DFT results

Cu5FeIn6O13 [P-6m2] by r2SCAN+U => shear modulus 40 GPa, Young's modulus 111 GPa
SrIn₂Ge₂As₂ [R-3m, no. 166] by r2SCAN+rVV10 => shear modulus 38 GPa, Young's modulus 93 GPa
TiNi₃ [R-3m, no. 166] by r2SCAN => shear modulus 102 GPa, Young's modulus 264 GPa
KFeO2 [Pna21] by r2SCAN+U => shear modulus 18 GPa, Young's modulus 46 GPa
Bi₃SbTe₆ [P2₁/m, no. 11] by r2SCAN+rVV10 => shear modulus 8 GPa, Young's modulus 22 GPa
CaCu₃Re₄O₁₂ [Im-3, no. 204] by r2SCAN+U => shear modulus 87 GPa, Young's modulus 234 GPa
BiCuO₃ [R3c, no. 161] by r2SCAN => shear modulus 61 GPa, Young's modulus 159 GPa
Sr2FeGaAsO3 [P4/nmm] by PBEsol => shear modulus 59 GPa, Young's modulus 148 GPa
CuFeSc₂O₅ [Pmma, no. 51] by r2SCAN+U => shear modulus 64 GPa, Young's modulus 167 GPa
Mn₃WN₄ [Pmn2₁, no. 31] by r2SCAN => shear modulus 44 GPa, Young's modulus 120 GPa
La₆Fe₂Ga [Immm, no. 71] by r2SCAN => shear modulus 17 GPa, Young's modulus 44 GPa
MgZn₂Se₃ [Cmc2₁, no. 36] by r2SCAN => shear modulus 24 GPa, Young's modulus 63 GPa
Ag2SbXeF11 [C2/c] by r2SCAN+rVV10 => shear modulus 13 GPa, Young's modulus 33 GPa
Ca₂SbN₃ [C2/m, no. 12] by r2SCAN => shear modulus 98 GPa, Young's modulus 237 GPa
CsBi₅Fe₆O₁₇ [C2, no. 5] by r2SCAN+rVV10 => shear modulus 22 GPa, Young's modulus 56 GPa
MgHfO₂(OH)₂ [P2₁/c, no. 14] by r2SCAN+rVV10 => shear modulus 93 GPa, Young's modulus 232 GPa